crystal, space group, case, theory, remark, result, experimental value
C1 Ti4, I41/amd, -, r2SCAN, -, volume 14.3 Å³ per atom, -
RbNaMg2Sb2, P4mm, -, SG4, -, volume 31.2 Å³ per atom, -
Hf1 In2 Mg1 O6, R3, "under uniaxial strain of -4.5% in the [11-20] direction, other dimensions fixed", PBEsol, -, lowest optical phonon at the zone centre (negative if imaginary) 122.9 cm⁻¹, -
Cs4Cu3Ag, Pmm2, -, r²SCAN+SOC, -, volume 39.7 Å³ per atom, -
K4 O6 S1 Se1, P3m1, -, PBEsol, -, volume 18.4 Å³ per atom, -
Cd1 O2 Rb2, I4/mmm, -, PBEsol+D3, without LO-TO splitting, highest zone-center phonon 634 cm⁻¹, -
Li1 Na1 O4 Si1 Sr1, I-4, -3% (001) biaxial strain, vdW-DF2, -, calculated band gap 4.45 eV, -
ZrGeO4, Cmmm, +3% biaxial strain in the (001) plane, GAM, -, static dielectric constant 55.3, -
C1 N1 Ta1 W1, Pmn21, -, PBEsol, -, density of states within about 0.2 eV of the Fermi level 0.293 states/eV per atom; shear modulus (Hill average) 221.0 GPa; Young's modulus (Hill average) 554.0 GPa; Poisson's ratio (Hill average) 0.254; longitudinal speed of sound in a polycrystal 6.524 km/s; transverse speed of sound in a polycrystal 3.748 km/s, -
Bi1 Sc2 Se1, R-3m, at the lattice parameters of In2BiSe, PBEsol, -, lowest optical phonon at the zone centre (negative if imaginary) 85.05 cm⁻¹, -
Cd1 Cu2 S2 Se2 Sn1, C2, "(001)-plane biaxial strain: +1.5%, cell clamped out of plane", r2SCAN, without LO-TO splitting, highest zone-center phonon 308 cm⁻¹, -
F, R-3m, at a pressure of 6 GPa, BLYP+D3, "doubtful: the pseudopotential, basis or grid may have caused an error; without LO-TO splitting", highest zone-center phonon 897 cm⁻¹, -
ScSb2SeS3Br, Cm, -, PBEsol, -, volume 23.6 Å³ per atom, -
Ca1 Cd2 O4 Rb2, C2/m, -, r2SCAN, -, lowest optical phonon at the zone centre (negative if imaginary) 68.87 cm⁻¹; mean electronic relative permittivity 3.594; long-wavelength refractive index (mean over directions) 1.896, -
C1 Nb1 Ti1, R-3m, -, PBEsol, -, formation energy -0.62 eV per atom, -
C4 Hf3 V1, Pm-3m, -, PET-MAD-S 1.6 (machine-learned potential), -, bulk modulus 235 GPa, -
Hg4 Se2 Te3 Zn1, R3m, -3% (11-20) biaxial strain, Stillinger-Weber (force field), -, volume 29.2 Å³ per atom, -
In2Al3As3P2, R3m, -0.5% biaxial strain in the (0001) plane, HSE06, -, calculated band gap 2.13 eV, -
In1 O6 Sc1 W1, P-31c, -, AM05, -, calculated smallest direct gap 2.699 eV, -
Zn2Ga3ScO8, R-3m, -, rSCAN, doubtful: it includes the strain energy of another functional's geometry, formation energy -2.30 eV per atom, -
Pt5 Se6 Te4, P3m1, +2.25% axial strain in the [11-20] direction, vdW-DF3-opt2, -, density of states within about 0.4 eV of the Fermi level 0.345 states/eV per atom, -
Be1 Hg4 S4 Te1, Imm2, -, PBEsol, -, formation energy -0.27 eV per atom, -
Nb1 S1, P-6m2, -, rSCAN, doubtful: it includes the strain energy of another functional's geometry, formation energy -1.12 eV per atom, -
Zr2TiZn, P42/mmc, -, HSE06, doubtful: it includes the strain energy of another functional's geometry, formation energy -0.02 eV per atom, -
CdSc3O, Pm-3m, -, PBEsol, -, Poisson's ratio (Hill average) 0.207; longitudinal speed of sound in a polycrystal 6.381 km/s; transverse speed of sound in a polycrystal 3.880 km/s; elastic Debye temperature 497.5 K, -
Co2FeSi, Fm-3m, -, WC, -, magnetic moment 1.31 μB per atom, "saturation moment per atom = 1.5 μB (L2_1, 5 K, bulk, prepared at 1000 C)"
NbMo4Si, Amm2, "+2% uniaxial strain along [001], other dimensions held", PET-OMat-S (machine-learned potential), without LO-TO splitting, highest zone-center phonon 266 cm⁻¹, -
Ta2Rh, I4/mcm, on the lattice of Ta2Co, HSEsol, -, calculated band gap 0.00 eV, -
SrCP2, R-3m, -, PBEsol, -, hole mass (harmonic mean over directions) 0.225 m_e; elastic constant C11 32.71 GPa; elastic constant C12 26.39 GPa; elastic constant C13 24.20 GPa; elastic constant C33 47.21 GPa, -
In1 Mg1 Pd1 Ru1, F-43m, -0.8% (111) biaxial strain, PBEsol, -, volume 15.6 Å³ per atom, -
Cr1 W5, P4/mmm, at the lattice parameters of V5Cr, r2SCAN, -, lowest optical phonon at the zone centre (negative if imaginary) 110.7 cm⁻¹, -
baddeleyite-type TiO2, P21/c, -, LDA, -, calculated band gap 2.23 eV, "TiO2 (anatase, I41/amd): band gap = 3.2 eV"